hybrid DFT (HSE06) predicts that Si substituting for Al (SiAl) (4-fold site) in hexagonal SnAl5Sr2Ba3 (P-6m2) (on 1 of 20 sublattice sites) has a density of states within about 0.4 eV of the Fermi level of 0.295 states/eV per atom.
DFT (r2SCAN) predicts that a neutral Si antisite on the Ni site (SiNi) in orthorhombic Ni2Pt5Si (Pbam) (32-atom supercell) has a density of states within about 0.4 eV of the Fermi level of 0.667 states/eV per atom, a spin polarisation near the Fermi level of -45.03 %, a net spin moment of the cell of 8.715 μB and a largest spin moment on one atom of 1.044 μB.